Computed values

Task: estimate the r2SCAN+rVV10 result for a top Hf atom (originally bonded to 6 O) carrying 3 HCOO (the surface has 3 H on its O atoms) on clean (-111)-oriented slab of monoclinic HfO2 (1.31 nm² cell) (remark: a state may be metastable).
Answer: Bader charge of the Hf atom 2.76 e, total Bader charge of the ligands -2.26 e, outward displacement Δz of the hafnium atom 0.04 Å, shortest Hf-surface bond distance, d_min 2.06 Å and number of bonds still linking the Hf atom to the surface 5